We ran r²SCANh on Mg8Cd8O15Te (space group P1) and found that its calculated band gap with spin-orbit coupling is 1.98 eV, its density is 6.27 g/cm³ and its energy above competing phases is 236 meV/atom.
When YSc15Mo8O48 (space group Fmm2) is calculated with r²SCANh, the calculated band gap with spin-orbit coupling is 2.92 eV, the density is 4.53 g/cm³ and the energy above competing phases is 65 meV/atom.